Simulation summary

RPBE ΔSCF on r2SCAN+rVV10 geometries run on bare NiAl(110), Al atom (bonded to 3 C, and to 2 Ni and Al of the surface) of intact adsorbed AlMe3, coverage 1.08 per nm² (remark: not checked against measurements) finished: core-level Al 2p3/2 binding-energy shift (relative to Al bonded to 3 C in gaseous AlMe3, after adding the adsorbate-free surface's work function) = -2.25 eV
r2SCAN ΔSCF on r2SCAN+rVV10 geometries run on bare α-Al2O3(0001), surface Al atom (bonded to 3 O, and to O of the adsorbate; 0.3 Å above the adsorbate-free surface's top heavy atom) beside intact adsorbed acetylacetone (enol), coverage 0.73 per nm² (remark: at best metastable, as a reacted form is lower) finished: core-level Al 2p3/2 binding-energy shift (relative to the substrate's own line) = -0.07 eV, initial-state part of the Al 2p3/2 shift (relative to the substrate's own line) = -0.43 eV, final-state (screening) part of the Al 2p3/2 shift (relative to the substrate's own line) = 0.36 eV
HSE06 ΔSCF on r2SCAN+rVV10 geometries run on AlN(10-10) slab with each top Al terminated by a single NH2 and each top N by a single H, Al atom (in C2H6Al; bonded to 2 C, and to 2 N of the surface) of the adsorbed product of the step N-H* + AlMe3 → N-AlMe2* + CH4, surface coverage 1.08 nm⁻² (remark: its lab check passed, but had no case like this; the product may have lower forms) finished: core-level Al 2p3/2 binding-energy shift (relative to the substrate's own line) = -0.24 eV
PBEsol ΔSCF on r2SCAN+rVV10 geometries run on bare RuAl(110), surface Al atom (bonded to 6 Ru and 2 Al, and to F of the adsorbate; 0.1 Å above the adsorbate-free surface's top heavy atom) beside reacted SF6 (split into F3S (on Ru), 2 × F (on Al and Ru) and F (on Al)), coverage 1.00 per nm² (remark: its lab check passed, but had no case like this; other products may be lower) finished: core-level Al 2p3/2 binding-energy shift (relative to the substrate's own line) = 0.63 eV